DFT results

Within ωB97X-D3(BJ), gaseous Mo(PH3)⁻ (sextet, anion of: (phosphine)molybdenum) (remark: the ion is at best metastable) is found to have a d(Mo–P) of 2.555 Å.
A C atom (bonded to H, 2 C and Hf; one of 5 alike) of intact adsorbed HfCp(NMe2)3 on amorphous InGaZnO4 surface with OH at an areal density of 6.9 nm⁻² (surface concentration Γ = 0.86 nm⁻²) was studied in HSE06 ΔSCF on r2SCAN+rVV10 geometries (remark: its lab check passed, but had no case like this; one small patch, and a learned potential made the glass; the surface is metastable, as it has a lower form), where its carbon 1s ionisation energy referred to the adsorbate-free surface's vacuum level after calibration against a single measured line equals 289.67 eV.
Within r2SCAN, InGaZnO4 (R3m) with W on 25% of the Zn sites (3.1×10²¹ cm⁻³) (crystal with Ga and Zn in separate layers, periodic array of neutral dopants, at the undoped r2SCAN lattice, site symmetry m) (remark: not checked against measurements; another form is close in energy, and other methods may prefer it) is found to have a mean nearest-neighbour distance of tungsten of 2.068 Å, a minimum nearest-neighbour distance of W of 1.947 Å, a max. W NN distance of 2.188 Å, a W displacement from the substitutional site of 0.32 Å, a total spin moment per impurity of 2.88 μB and an average bond length of the replaced host atom before doping of 1.987 Å.
the gas-phase ion-pair formation e⁻ + TaF5(NMe3) → TaF4(NMe3)⁺ + F⁻ + e⁻ was studied in PBE0-D3(BJ)//ωB97X-D3(BJ) (remark: not checked against measurements), where its thermochemical onset at 0 K equals 8.95 eV.
Within RPBE on rescaled rev-vdW-DF2 geometries, N diffusion into the Ru(0001) surface (most weakly bound atom of a 10.5 atoms/nm² N adlayer (6 per cell), the rest remaining adsorbed, from its most stable subsurface site within 2.15 Å of the surface to its most stable site at a depth of 2.15–4.3 Å) (remark: not checked against measurements) is found to have an Ea (overall, without ZPE) of 1.58 eV.
Within r2SCAN+rVV10, the reaction Cl* + SiMe3(NMe2) → NMe2* + SiMe3Cl (SiMe3(NMe2) = (dimethylamino)trimethylsilane) on (101)-oriented α-cristobalite SiO2 capped with 4.9 Cl atoms per nm² of surface (surface cell area 1.63 nm²) is found to have an interatomic distance across the newly formed N–Si bond in the relaxed product of 1.68 Å.
wurtzite-type AlN with calcium substituted on 8.33% and titanium on 8.33% of the cation sites ((0001) film, +1% epitaxial strain, one Al40Ca4Ti4N48 SQS supercell, single-domain state) was studied in r2SCAN+rVV10 (remark: not checked against measurements), where its C11 equals 325 GPa, its C12 equals 130 GPa, its C13 equals 115 GPa, its C33 equals 273 GPa and its C44 equals 107 GPa.
Within BEEF-vdW on rescaled rev-vdW-DF2 geometries, a subsurface F interstitial in NiSi(111) (Ni/Si termination) (axes b < a < c, the most weakly bound atom of an adsorbed layer of 10.4 F atoms/nm² (8 per cell), with the others left on the surface, most stable site 2.15 to 4.3 Å deep) (remark: the same calculation in rev-vdW-DF2 missed its lab check on pure metals; a host atom moved far off its site; reference state: metastable, as a structure with a displaced host atom lies lower) is found to have an E_rel with respect to F_ads of 2.53 eV.
CH3CHCHN(CH2)CH2* → CH2CHCHN(CH2)CH2* + H* on the Si-terminated NiSi2(111) surface was studied in optB88-vdW//rev-vdW-DF2 (remark: not checked against measurements), where its ΔrE for separately adsorbed species equals 0.56 eV.
Within TASK on r2SCAN+rVV10 geometries, a tetragonal BaTiO3(001) thin film (space group P4mm) with silver (001) top and bottom electrodes shorted together (17 cation planes thick, ending in TiO2, fcc Ag strained to fit the film, abrupt single-domain model) (remark: the same calculation in HSE06 missed its lab check; sensitive to the k-mesh; sensitive to spin; carriers spilled into the film in r2SCAN+rVV10, so barriers and fields reflect a pinned band edge, not the interface) is found to have an n-type SBH (polarization away from the interface) of -0.16 eV, a φBn at the interface where P points from the film into the electrode of -0.23 eV, a Φp (P pointing away from the interface) of 2.76 eV and a hole SBH at the interface on the head side of the polarization vector of 2.82 eV.
Within rev-vdW-DF2 on r2SCAN+rVV10 geometries, one CO2 molecule in organosilica glass (SiCOH) with Si:CH3 = 3:2 (model composition Si27C18O45H54) (min.-energy site, 1 cell, d(center–nearest atom) = 2.53 Å in pristine glass, min. contact d(O···H) = 2.45 Å) (remark: not checked against measurements; the glass is a bond-switching model) is found to have a solution energy (relative to the free gas, negative if bound) of -0.28 eV.
The reaction O-H* + HfCl4 → O-HfCl3* + HCl (first ligand exchange) on OH-functionalized amorphous Ta2O5 (4.7 groups/nm²) (cell area 1.27 nm²) was studied in HSE06-D3(BJ)//r2SCAN+rVV10 (remark: not checked against measurements; one patch of a glass that a learned potential made), where its ΔE_ads of the pre-reaction complex (negative when bound) equals -2.30 eV, its overall reaction energy at the most favourable site found (isolated reactants → isolated products) equals -1.72 eV and its energy change on going from infinitely separated reactants to surface-bound products, before any desorb equals -2.04 eV.
Within r2SCAN, an O atom (bonded to 2 Ga and 1 Zn; to 2 In, 1 Ga and 1 Zn without the defect; 3.60 Å from the defect) at an O vacancy holding one H (charge -1; as H on metal; the missing O was bonded to 2 In and 1 Ga; nearest metals In at 1.9 Å, Ga at 2.1 Å, In at 2.3 Å, Zn at 2.7 Å and Zn at 3.2 Å) in amorphous In-Ga-Zn oxide (In:Ga:Zn = 2:1:1) (remark: not checked against measurements; a learned potential made the glass; it may ionize in a larger cell; metals trap two of the electrons, and in HSE06 such forms are almost never as stable as charge +1; without the cell's charged background, about 0.2 eV higher per unit of positive charge; with the core hole its sign may differ) is found to have an initial-state oxygen 1s core-electron binding energy minus its mean value in the film without defects of 0.42 eV and an initial-state oxygen 1s core-electron binding energy minus that of the same atom without the defect of -0.12 eV.
Within r2SCAN, the asymmetric 40.5° grain boundary (5 -14 3)/(-5 -13 6) (Σ23) in fcc Rh is found to have an area-normalised excess volume of 0.36 Å and a smallest distance between two Rh atoms of 2.33 Å.
the reaction SiCl3F* → SiCl3* + F* on Si-terminated tetragonal MoSi2(112) was studied in harmonic transition-state theory on rev-vdW-DF2 (remark: this method missed its lab check on barriers), where its base-10 logarithm of the forward reaction rate constant in s⁻¹ at 200 °C equals 1.1, its base-10 logarithm of the forward reaction rate constant in s⁻¹ at 300 °C equals 3.1, its base-10 logarithm of the forward reaction rate constant in s⁻¹ at 400 °C equals 4.4, its log10 of the site-normalized backward rate constant in s⁻¹ at unit coverages, 300 °C equals -7.4 and its log10 of the reaction probability per gas-surface collision at 300 °C equals -10.0.
Within B3LYP-D4/C-PCM, GeH2(OH)-SnH3 (GeSn cluster model) + F⁻ at TS1 of aqueous Ge-Sn bond cleavage (3 further explicit waters, etchant at 1 mol/L, direct path with no adduct; at this point: Ge-F forms and Ge-Sn breaks) is found to have a r(Ge–Sn_leaving) of 3.089 Å, an imaginary frequency magnitude of 81 1/cm, an incipient Ge–F bond length of 1.829 Å and an attack angle relative to the bond to the leaving group of 81 degrees.
A freestanding [001]-oriented nanowire, 1 nm in diameter, of Si2Ti in Fddd (a < b < c setting, 48 atoms per wire unit cell, composition Ti16Si32) was studied in r2SCAN, where its bond deficit of the ideal cut normalised to the bulk bond count (r_cut = 3.06 Å) equals 27 % and its fraction of undercoordinated atoms in the ideal bulk-cut structure equals 75 %.
Within rev-vdW-DF2//r2SCAN+rVV10, MoF6 adsorbate on an unpassivated Si0.5Ge0.5(100) substrate, p(2×2) buckled-dimer reconstruction (molecularly adsorbed at 0.82 per nm²) (remark: the same calculation in r2SCAN+rVV10 missed its lab check; partly dissociated, with a bond stretched by over 18%; the gap nearly closes, so it's sensitive to the cell and method; one random arrangement of the alloy) is found to have an adsorption energy, defined as E(adsorbate/surface) − E(surface) − E(free adsorbate) of -1.83 eV.
H⁺ release from aqueous [Zn(H2PO4)(H2O)5]⁺ to form dissolved [Zn(HPO4)(H2O)5] (ligand, in any protonation state: phosphate) was studied in ωB97M-V/C-PCM//B3LYP-D4 with no outer waters and a literature proton hydration energy (remark: the same calculation in ωB97M-V/SMD missed its lab check), where its pK_a at 25 °C equals 3.9.
Within PBEsol, In solute substituting for Ir at the 60° dislocation with Burgers vector 1/2⟨110⟩ in Ir in Fm-3m (Burgers vector b = 1/2⟨110⟩, ξ = ⟨110⟩, glide on (111), linear defect density of 1 per 8.1 Å) is found to have a shortest bond length of In at the dislocation core of 2.68 Å, a q_Löwdin(In) at the dislocation core of -0.73 e, a lowest-energy site to core center distance of 4.2 Å and an excess Voronoi cell volume at its preferred segregation site in the solute-free core of 8.2 %.
Within r2SCAN+rVV10//rev-vdW-DF2, HF adsorbed on Mo(321) with an F precoverage of 10.8 nm⁻² (supercell area of 1.11 nm²) (remark: the same calculation in rev-vdW-DF2 missed its lab check on clean surfaces) is found to have an energy of adsorption (negative = exothermic) of -0.34 eV.
Within r2SCAN with semicore states, an O atom (bonded to 1 In, 1 Ga and 2 Zn at 1.87 to 2.31 Å) in amorphous phase of In-Ga-Zn-O with 3:1:1 cation stoichiometry (defect-free, melt-quenched sample 3) (remark: such values missed their lab check; a learned potential made the glass) is found to have a nuclear quadrupole coupling constant C_Q of ¹⁷O of 3.55 MHz.
Within ωB97M-V/C-PCM//B3LYP-D4 with no outer waters, the aqueous equilibrium [MoO4]²⁻ + C3H4O4 ⇌ [MoO3(C3H2O4)(H2O)]²⁻ (ligand, in any protonation state: malonate) (remark: not checked against measurements, and ωB97M-V/SMD's mean absolute error on binding constants is 8.1 log units) is found to have a logarithmic equilibrium constant log K at 25 °C of 7.4.
Li diffusing by the vacancy mechanism in AlNi in Pm-3m (substitutional on the Ni site, paired with V_Ni) was studied in optB86b-vdW on r2SCAN geometries (remark: not checked against measurements), where its binding energy of the solute–vacancy pair (positive values mean binding) equals 0.06 eV.
The etch step (*Si)SiF3 + HCl(g) → *SiH + SiClF3(g) (HCl breaking the last Si-Si back bond; once the site has reacted with 2 F2) on slab of Si(111) whose top-layer atoms are each capped with one F (cell area 1.15 nm²) was studied in r2SCAN+rVV10 (remark: an adsorbed atom starts beneath the surface), where its zero-point energy correction to the adsorption energy prior to reaction equals 0.03 eV.
A surface O atom (bonded to In, and to Hf of the adsorbate; accepting an H bond from O; 0.7 Å above the adsorbate-free surface's top heavy atom) beside the adsorbed product of the step O-H* + Hf(NEtMe)4 → O-Hf(NEtMe)3* + HNEtMe on hydroxylated (111) surface of bixbyite-type In2O3 with a bridging OH coverage of 3.4 nm⁻² (surface concentration Γ = 0.56 nm⁻²) was studied in r2SCAN on r2SCAN+rVV10 geometries (remark: the product may have lower forms; less sure, as electrons probably drifted into a level that the hole pulls down), where its Bader atomic charge q(O) in the core-hole final state, hole charge counted equals -0.75 e.
Within PBE0-D3(BJ)//ωB97X-D3(BJ), the reaction Zn(O2CH)2(g) + e⁻ → Zn(O2CH)⁺(g) + O2CH⁻(g) + e⁻ (remark: not checked against measurements) is found to have a thermochemical onset at 0 K of 9.28 eV.
Within r2SCAN+rVV10, the clean Cu(111) surface after uptake of 9.1 Br atoms/nm² (0.66 nm² supercell) (remark: a rebuilt layer, which a real surface needn't reach; from a provisional projection) is found to have a ⟨ICOHP⟩ of intact Cu–Cu back bonds prior to surface modification (lifted surface Cu bearing 4 added Br) of -0.91 eV and an ICOHP_avg of the unbroken back bonds to Cu following modification (raised surface Cu bearing 4 added Br) of -0.64 eV.
wurtzite ZnO with Y on 8.33% of the cation sites and compensating vacancies on 4.17% of the cation sites (stress-free, one quasi-random Zn42Y4O48 cell, single domain) was studied in PBEsol (remark: not checked against measurements), where its C11 equals 162 GPa, its C12 equals 99 GPa, its C13 equals 92 GPa, its C33 equals 182 GPa and its C44 equals 33 GPa.
the decomposition of adsorbed Al(N(CH3)2)Br to surface-bound Al(N(CH3)2) and an adsorbed bromine atom on the Al/Sc-terminated (111) surface of Al3Sc was studied in r2SCAN+rVV10//rev-vdW-DF2 (remark: the same calculation in rev-vdW-DF2 missed its lab check), where its barrier height from the adsorbed reactant to the transition state equals 0.42 eV.
An O atom (bonded to 3 In at 2.12 to 2.21 Å) in amorphous In-Ga-Zn oxide (In:Ga:Zn = 4:2:3) (defect-free, quenched sample 5) was studied in HSE06 on r2SCAN geometries (remark: such values missed their lab check; a learned potential made the glass), where its nuclear quadrupole coupling constant C_Q of ¹⁷O equals 3.94 MHz.
Ga–P bond oxidation in GaCl2(H2O)-PH2 (GaP cluster model) by aqueous H2O2 (3 more waters included explicitly, 1 mol dm⁻³ etchant, oxidation proceeds stepwise) was studied in ωB97M-V/SMD//B3LYP-D4 (remark: this method missed its lab check; includes the metal's uptake of water; the metal may hold too few waters), where its ΔGRC relative to isolated reactants (T = 25 °C) equals 9.1 kJ mol⁻¹, its Gibbs energy of the first intermediate relative to the separated reactants (with the bond whole and no new group other than water on the metal after the oxidant has split, 25 °C) equals -322.8 kJ/mol, its Gibbs energy of the second intermediate relative to the separated reactants (with the bond whole and no new group other than water on the metal after the oxidant has split, 25 °C) equals -312.1 kJ/mol, its free energy of the Ga–O bond-forming transition state TS3 relative to the isolated reactants at 25 °C equals -300.9 kJ mol⁻¹, its Gibbs energy of the third intermediate relative to the separated reactants (with the bond whole and a new group other than water on the metal after the oxidant has split, 25 °C) equals -308.7 kJ/mol and its G(TS4) − G(separated reactants) for Ga-P cleavage at 25 °C equals -304.9 kJ mol⁻¹.